Calculated properties

Calculations on the (010) surface of LaCu$_{3}$S$_{3}$ (Pnma, no. 62) with r2SCAN+rVV10 yield a surface energy of 0.8 J/m2. With DFT-r2SCAN, we obtain for Ru$_{3}$PdAl$_{4}$ (Pmmm, no. 47) a volume of 13 Å³/atom. Calculations on thallium fluorosilicate (Tl$_{2}$SiF$_{6}$) (R$\bar{3}$m, no. 166) with DFT-r2SCAN yield a formation energy of -2.9 eV/atom. Calculations on Mg$_{2}$RhSn (P6$_{3}$/mmc, no. 194) with DFT-r2SCAN yield a net magnetic moment of 0.0 μB/atom. Calculations on NiRh (I4$_{1}$/amd, no. 141) with DFT-r2SCAN yield a density of 10.81 g/cm³, an energy above competing phases of 29 meV/atom, a cohesive energy of 5.02 eV/atom and a states at Fermi level of 1.46 per eV per atom. With DD-r2SCANH, we obtain for CaMgAlPN4 (P31) a computed band gap of 5.4 eV. Calculations on the (110) surface of YHfAu$_{6}$ (P4mm, no. 99) with DFT-r2SCAN yield a surface energy of 1.0 J/m2. With r2SCAN+rVV10, we obtain for the (1$\bar{4}$3) surface of CsCdZn$_{3}$Ga$_{3}$Al$_{2}$Te$_{3}$Se$_{9}$ (P1, no. 1) a surface energy of 0.6 J/m2.